DFT results

zinc-blende InP (F-43m), vacancy of In next to a vacancy of P, in its lowest form at each charge; DD-r2SCAN; algebraically smallest eigenvalue of P$_{ij}$, the elastic dipole tensor, in the 0 charge state (positive if the crystal expands) -3.0 eV; intermediate eigenvalue of the elastic dipole tensor in charge state 0 (positive for lattice expansion) 0.3 eV; maximum eigenvalue of the elastic dipole tensor P$_{ij}$ for q = 0 (positive = expansive) 0.3 eV
clean C54 TiSi$_2$(001) surface, C atom (bonded to H and 2 C; one of 5 alike) of intact adsorbed aniline, surface concentration Γ = 0.64 nm⁻²; r2SCAN ΔSCF on r2SCAN+rVV10 geometries (remark: its lab check passed, but had no case like this; the thin slab distorts; the surface is metastable, as it has a lower form; a bond of the surface opens); C 1s binding energy (referenced to the Fermi level, calibrated to one measured line) 284.77 eV
O-vacancy defect with NH added, near the a-HfO$_2$/a-In$_2$O$_3$ heterointerface, a-HfO$_2$ side of interface 1, d = 2.0 Å; hybrid DFT (HSE06) (remark: one site in one model; a metastable level; the passivant doesn't stay bonded at the defect; this method missed its lab check); thermodynamic charge-state transition energy (+1/0) measured from the valence band top of amorphous In$_2$O$_3$ 1.32 eV
4H-SiC (P63mc) with Al on 6.25% of the C sites (3.0×10²¹ cm⁻³), periodic array of neutral dopants, site beside 4 Si (hexagonal), at the undoped r2SCAN lattice, site symmetry 3m, no spin-orbit coupling; DFT (r2SCAN) (remark: not checked against measurements; another form is close in energy, and other methods may prefer it; one dopant per cell can't show mixed charge states); ratio of free-carrier concentration in the host bands to dopant concentration 0.00
Ge-H bond oxidation by aqueous HO$_2$⁻ (SiGe cluster model Ge(SiH$_3$)F$_2$-H), microsolvated by 3 additional H2O, etchant at 1 M, multistep oxidative route, not the lowest identified; LC-ωPBE-D3(BJ)/SMD//B3LYP-D4 (remark: this method missed its lab check; ωB97M-V's barriers for Ge and SiGe are far above those from measured etch rates); Δ‡G at 25 °C (greatest increase from the reactants or any preceding local minimum) 167.0 kJ/mol
bare α-Al$_2$O$_3$(0001) slab, ordered monolayer of the sulfonic acid C18H38O3S (R-SO3H → RSO3* + H*, R = octadecyl, H* on a surface anion), 1-molecule cell, 5.11 molecules/nm²; r2SCAN+rVV10 on rev-vdW-DF2 geometries (remark: not checked against measurements); energy of reaction per attached molecule starting from the unfunctionalised substrate and the gas (negative if downhill) -3.91 eV
reaction acac* → CH3C(O)CHC(CH2)O* + H* on Sc/Si-terminated ScSi(010) (axes c < a < b), acac: acetylacetonate; rev-vdW-DF2 (remark: the program warned about an electronic state); C–H distance in the transition state, breaking bond 1.61 Å; ν‡ (magnitude of the imaginary frequency, fixed slab) 961 1/cm; net charge on the adsorbate at the saddle point (Bader partitioning) -1.90 e; zero-point energy correction to the forward activation energy -0.14 eV
β-Si$_3$N$_4$(0001) with 6.0 NH$_2$/nm² and 6.0 NH/nm², band of the bend of NH bonded to two Si (2 modes per cell) at the reacting site before the step N-H* + Si(nPr)Cl3 → N-Si(nPr)Cl2* + HCl, slab model with a cell area of 1.5 nm²; DFT-PBEsol (remark: such values missed their lab check in r2SCAN+rVV10); intensity-weighted average harmonic wavenumber 1184 1/cm
isolated neutral Se–Cd atom pair, lowest state found, impact parameter b = 0, vs. E$_{cm}$; scalar-relativistic LDA (remark: not checked against measurements); turning-point distance for a collision energy of 1 eV 1.868 Å; turning-point distance for a collision energy of 3 eV 1.774 Å; turning-point distance for a collision energy of 10 eV 1.597 Å; turning-point distance for a collision energy of 30 eV 1.380 Å; turning-point distance for a collision energy of 100 eV 1.121 Å; turning-point distance for a collision energy of 300 eV 0.895 Å
gas-phase dissociative electron attachment e⁻ + Sn(OH)(Me-amd) → Sn(OH) + Me-amd⁻, Me-amd: N,N'-dimethylacetamidinato; r2SCAN-D4//ωB97X-D3(BJ) (remark: not checked against measurements); 0 K thermochemical limit for the reaction 1.78 eV
gaseous BH3(AsH3)⁺, doublet, cation of: (arsine)trihydridoboron; ωB97X-D3(BJ); highest Hirshfeld spin population on one terminal hydrogen atom bound to the central boron 0.18; Hirshfeld spin population on the arsine ligand 0.09
gas-phase reaction GeCl3(OSiMe3) → GeCl3 + OSiMe3; r2SCAN-D4//PBE0-D3(BJ) (remark: not checked against measurements); bond dissociation enthalpy (BDE) at 298 K 401.3 kJ/mol
Sn on the Si site at the Σ11 (113)[1-10] symmetric tilt grain boundary of fluorite-structured CoSi$_2$, solute coverage of 1.07 nm⁻²; LAK + Landauer transport (remark: the same calculation in r2SCAN missed its lab check on pure metals' clean boundaries; may not be converged); Δγ$_{GB}$ (specific resistance change from the clean GB) -0.030 fΩ m²; Sharvin-corrected specific resistance 2.03 fΩ m²; mean electron reflection probability 61.7 %; area-normalized Landauer conductance 0.3042 ×10¹⁵ S/m²
Cl-loss channel forming HfHCl⁻ in DEA to gaseous HfHCl$_2$; r2SCAN-D4//ωB97X-D3(BJ) (remark: not checked against measurements); 0 K thermochemical limit for the reaction 4.64 eV
amorphous InGaZnO4 (cooled at 270 K/ps), O atom (neighbours Ga at 1.82 Å (which has 4 O), In at 2.02 Å (5 O), Zn at 2.05 Å (4 O); 2.55 Å from the defect) at interstitial H (charge -1; as H on metal; nearest metals Zn at 1.7 Å, In at 2.0 Å, Zn at 2.1 Å, Ga at 2.7 Å and Ga at 3.4 Å); r2SCAN ΔSCF (remark: not checked against measurements; a learned potential made the glass; usually not the lowest form at this charge; without the cell's charged background, about 0.2 eV higher per unit of positive charge); O 1s chemical shift in binding energy, referenced to the average of all O sites in the defect-free film -0.08 eV
reaction CoH(PF3)4(g) + 2 SiHCl3(g) → CoSi(s) + SiCl4(g) + 4 PF3(g) + 1/2 H2(g) + 2 HCl(g); rev-vdW-DF2 (remark: this method missed its lab check, putting depositions too far uphill); ΔE$_{rxn}$ (electronic) 2.38 eV; reaction free energy at 200 °C with each gas at 1 bar -1.06 eV; reaction free energy at 300 °C with each gas at 1 bar -1.71 eV; reaction free energy at 400 °C with each gas at 1 bar -2.34 eV